1. TlZnBe3F9 in P-6c2: r2SCAN shifted to the HSE06 gap n(0) 1.48, optical dielectric constant 2.18, n at 589 nm 1.49, long-wavelength Δn 0.003, Δn at 589 nm 0.002, reciprocal dispersive power 56
2. CsCa3Cu4Cl12 in R32: r2SCAN+U+rVV10 average volume of cesium atoms by Bader partitioning 38.7 Å^3, average volume of calcium atoms by Bader partitioning 13.1 Å^3, average volume of copper atoms by Bader partitioning 17.7 Å^3, average volume of chlorine atoms by Bader partitioning 34.2 Å^3